HSE03 gives BaNbB4 in P6/mmm (on the lattice of CaNbB4) an electronic density of states near the Fermi level (within about 0.2 eV) of 0.293 states/eV per atom.

DFT-LDA gives Cr5Co3 in Cmmm, orthorhombic an electronic density of states near the Fermi level (within about 0.2 eV) of 1.176 states/eV per atom, a spin polarisation near the Fermi level of 17.36 % and a maximum atom-resolved spin moment of 0.474 μ_B.

AM05 gives TiVGe in I4/mmm, tetragonal an electronic density of states near the Fermi level (within about 0.2 eV) of 0.586 states/eV per atom.

hybrid DFT (HSE06) gives Ta4FeIr3 in I4/mmm an electronic density of states near the Fermi level (within about 0.2 eV) of 0.719 states/eV per atom.

vdW-DF-C09 gives Cs2IrF6 in Fm-3m (+3% biaxial strain in the (111) plane) an electronic density of states near the Fermi level (within about 0.2 eV) of 0.914 states/eV per atom, a spin polarisation near the Fermi level of -97.72 % and a maximum atom-resolved spin moment of 0.668 μ_B.

DFT (r2SCAN) gives YRh2B2C in I4/mmm, tetragonal (under 10 GPa pressure) an electronic density of states near the Fermi level (within about 0.2 eV) of 0.309 states/eV per atom.

DFT (PBEsol) predicts that Ta9Cu in Cmmm has an electronic density of states near the Fermi level (within about 0.2 eV) of 1.207 states/eV per atom.

DFT (r2SCAN) predicts that PtNi3SiGe in P-6m2 (on the lattice of CoNi3SiGe) has an electronic density of states near the Fermi level (within about 0.2 eV) of 0.488 states/eV per atom.

DFT (PBEsol) gives Mn2IrIn in F-43m, cubic (in the unit cell of Mn2CoIn) an electronic density of states near the Fermi level (within about 0.2 eV) of 0.741 states/eV per atom, an average band velocity magnitude at EF of 1.690 10⁵ m/s, a spin polarisation near the Fermi level of 24.98 % and a maximum atom-resolved spin moment of 3.099 μ_B.

r2SCAN+rVV10 gives CoAl7 in Fm-3m, cubic an electronic density of states near the Fermi level (within about 0.2 eV) of 0.469 states/eV per atom.

DFT-LDA gives V5W3 in P4/mmm an electronic density of states near the Fermi level (within about 0.2 eV) of 1.109 states/eV per atom.

LDA (VWN) predicts that Nb2RuPd3Si4 in P-4m2 (at 15 GPa) has an electronic density of states near the Fermi level (within about 0.2 eV) of 0.523 states/eV per atom.

optB86b-vdW+SOC gives VCo2Pt in P4/mmm (remark: doubtful) an electronic density of states near the Fermi level (within about 0.2 eV) of 0.669 states/eV per atom, a maximum atom-resolved spin moment of 0.749 μ_B and a max. abs. orbital moment on a single atom of 0.034 μ_B.

revTPSS predicts that YNiGe2 in Cmcm, orthorhombic has an electronic density of states near the Fermi level (within about 0.2 eV) of 0.421 states/eV per atom.

GFN1-xTB (tight binding) gives GeSiC3 in Imm2, orthorhombic (under 5 GPa pressure) an electronic density of states near the Fermi level (within about 0.2 eV) of 0.063 states/eV per atom.

r2SCAN+SOC gives Cu7Pb in Fm-3m an electronic density of states near the Fermi level (within about 0.2 eV) of 0.280 states/eV per atom.